DFT results

monoclinic hafnia, Pd(Hf), charge -3, spin 1/2, about C1 symmetry, nucleus: O with 2 Hf at 1.95 to 2.02 Å and 1 Pd at 2.15 Å, 2.15 Å from the atom with the most spin
functional: r2SCAN on HSE06 geometries
CQ(¹⁷O): -1.21 MHz
net unpaired spin inside the atomic Voronoi polyhedron: 0.059 electrons